Calculated properties

Calculations on holes in triclinic Sr(ClO₄)₂·4H₂O (#2) with r2SCAN with spin–orbit coupling (remark: The holes are so heavy that they may hop rather than move in bands, which the calculation assumes) yield a Seebeck coefficient at 900 K and a carrier concentration of 1e+18 cm⁻³ of 881 μV/K, a Seebeck coefficient at 900 K and a carrier concentration of 1e+19 cm⁻³ of 682 μV/K, a Seebeck coefficient at 900 K and a carrier concentration of 1e+20 cm⁻³ of 484 μV/K and a Seebeck coefficient at 900 K and a carrier concentration of 1e+21 cm⁻³ of 287 μV/K.
With r2SCAN with spin–orbit coupling, we obtain for electrons in monoclinic SO₃ (#14) a Seebeck coefficient at 900 K and a carrier concentration of 1e+18 cm⁻³ of -611 μV/K, a Seebeck coefficient at 900 K and a carrier concentration of 1e+19 cm⁻³ of -413 μV/K, a Seebeck coefficient at 900 K and a carrier concentration of 1e+20 cm⁻³ of -222 μV/K and a Seebeck coefficient at 900 K and a carrier concentration of 1e+21 cm⁻³ of -68 μV/K.
Calculations on electrons in orthorhombic La₄O₄Se₂S (#38) with HSE06 with spin–orbit coupling yield a Seebeck coefficient at 900 K and a carrier concentration of 1e+18 cm⁻³ of -648 μV/K, a Seebeck coefficient at 900 K and a carrier concentration of 1e+19 cm⁻³ of -451 μV/K, a Seebeck coefficient at 900 K and a carrier concentration of 1e+20 cm⁻³ of -260 μV/K and a Seebeck coefficient at 900 K and a carrier concentration of 1e+21 cm⁻³ of -96 μV/K.
Calculations on electrons in BiScO3 (C2/c) with r2SCAN with spin–orbit coupling yield a Seebeck coefficient at 900 K and a carrier concentration of 1e+18 cm⁻³ of -594 μV/K, a Seebeck coefficient at 900 K and a carrier concentration of 1e+19 cm⁻³ of -397 μV/K, a Seebeck coefficient at 900 K and a carrier concentration of 1e+20 cm⁻³ of -211 μV/K and a Seebeck coefficient at 900 K and a carrier concentration of 1e+21 cm⁻³ of -87 μV/K.
Calculations on holes in tetragonal CuIn₂PS₂ (#119) with HSE06 with spin–orbit coupling yield a Seebeck coefficient at 900 K and a carrier concentration of 1e+18 cm⁻³ of 664 μV/K, a Seebeck coefficient at 900 K and a carrier concentration of 1e+19 cm⁻³ of 526 μV/K, a Seebeck coefficient at 900 K and a carrier concentration of 1e+20 cm⁻³ of 332 μV/K and a Seebeck coefficient at 900 K and a carrier concentration of 1e+21 cm⁻³ of 154 μV/K.
Calculations on holes in tetragonal Ga₄GeSb₂Se (#121) with r2SCAN with spin–orbit coupling (remark: The undoped crystal's own electrons and holes change the coefficient by 10 μV/K or more up to 10¹⁹ per cm³ at 600 K and up to 10¹⁹ at 900 K, and the second set's often at heavier doping and lower temperature too. Those values, of which some even have their sign reversed, hang on the gap, and on giving electrons and holes the same relaxation time. r2SCAN usually makes a gap too narrow. HSE06 gives these bands a gap of 0.58 eV) yield a Seebeck coefficient at 900 K and a carrier concentration of 1e+18 cm⁻³ of -104 μV/K, a Seebeck coefficient at 900 K and a carrier concentration of 1e+19 cm⁻³ of 93 μV/K, a Seebeck coefficient at 900 K and a carrier concentration of 1e+20 cm⁻³ of 222 μV/K and a Seebeck coefficient at 900 K and a carrier concentration of 1e+21 cm⁻³ of 99 μV/K.
With HSE06 with spin–orbit coupling, we obtain for holes in AgAlGeTe4 (I-4) a Seebeck coefficient at 900 K and a carrier concentration of 1e+18 cm⁻³ of 561 μV/K, a Seebeck coefficient at 900 K and a carrier concentration of 1e+19 cm⁻³ of 415 μV/K, a Seebeck coefficient at 900 K and a carrier concentration of 1e+20 cm⁻³ of 244 μV/K and a Seebeck coefficient at 900 K and a carrier concentration of 1e+21 cm⁻³ of 114 μV/K.
Calculations on electrons in double perovskite Ca₂InNbO₆ with HSE06 with spin–orbit coupling yield a Seebeck coefficient at 900 K and a carrier concentration of 1e+18 cm⁻³ of -713 μV/K, a Seebeck coefficient at 900 K and a carrier concentration of 1e+19 cm⁻³ of -515 μV/K, a Seebeck coefficient at 900 K and a carrier concentration of 1e+20 cm⁻³ of -321 μV/K and a Seebeck coefficient at 900 K and a carrier concentration of 1e+21 cm⁻³ of -146 μV/K.
With HSE06 with spin–orbit coupling, we obtain for holes in orthorhombic LiAlSe₂ (#33) a Seebeck coefficient at 900 K and a carrier concentration of 1e+18 cm⁻³ of 707 μV/K, a Seebeck coefficient at 900 K and a carrier concentration of 1e+19 cm⁻³ of 509 μV/K, a Seebeck coefficient at 900 K and a carrier concentration of 1e+20 cm⁻³ of 314 μV/K and a Seebeck coefficient at 900 K and a carrier concentration of 1e+21 cm⁻³ of 138 μV/K.
Calculations on electrons in InS (P-6m2) with HSE06 with spin–orbit coupling yield a Seebeck coefficient at 900 K and a carrier concentration of 1e+18 cm⁻³ of -430 μV/K, a Seebeck coefficient at 900 K and a carrier concentration of 1e+19 cm⁻³ of -240 μV/K and a Seebeck coefficient at 900 K and a carrier concentration of 1e+20 cm⁻³ of -108 μV/K.
With HSE06 with spin–orbit coupling, we obtain for electrons in monoclinic Mg₃Al₂N₄ (#15) a Seebeck coefficient at 900 K and a carrier concentration of 1e+18 cm⁻³ of -479 μV/K, a Seebeck coefficient at 900 K and a carrier concentration of 1e+19 cm⁻³ of -284 μV/K and a Seebeck coefficient at 900 K and a carrier concentration of 1e+20 cm⁻³ of -116 μV/K.
With r2SCAN with spin–orbit coupling, we obtain for holes in orthorhombic CoB (#62) (remark: The undoped crystal's own electrons and holes change the coefficient by 10 μV/K or more up to 10²¹ per cm³ at 300 K, up to 10²¹ at 600 K and up to 10²¹ at 900 K, and the second set's often at heavier doping and lower temperature too. Those values, of which some even have their sign reversed, hang on the overlap, and on giving electrons and holes the same relaxation time. r2SCAN can close a real gap. HSE06 gives these bands a gap of 0.11 eV) a Seebeck coefficient at 900 K and a carrier concentration of 1e+18 cm⁻³ of -26 μV/K, a Seebeck coefficient at 900 K and a carrier concentration of 1e+19 cm⁻³ of -26 μV/K, a Seebeck coefficient at 900 K and a carrier concentration of 1e+20 cm⁻³ of -21 μV/K and a Seebeck coefficient at 900 K and a carrier concentration of 1e+21 cm⁻³ of 27 μV/K.